First-principles data

r2SCAN predicts that tetragonal Nb2VFe (P4/mmm) has a mean spins with what they induce (V) of 0.72 μB and a mean spins with what they induce (Fe) of 1.61 μB. r2SCAN predicts that orthorhombic BaCaAgAu (Amm2) has a quadrupole coupling size (Au) of 220 MHz and a highest NQR line (Au) of 119 MHz. r²SCAN+rVV10 predicts that orthorhombic MgMoTeO6 (P21212) (at 300 K) has a lattice thermal conductivity of 3.1 W/(m K), an isotopically pure lattice thermal conductivity of 3.1 W/(m K), a lattice thermal conductivity in 100 nm grains of 2.5 W/(m K), a lattice thermal diffusivity of 1.3 mm²/s, an isochoric heat capacity of 2.40 MJ/(m³ K) and a heat capacity weighted anharmonic linewidth percent of frequency of 2.6. r²SCAN with HSE06 band edges predicts that Al on Ge's site in K2ZrGe2O7 (C2/c) (in the growth that favours it most) (remark: further charges may be stable) has a formation energy with Fermi level at valence band top (charge 0) of 1.29 eV and a formation energy with Fermi level at valence band top (charge -1) of 3.16 eV.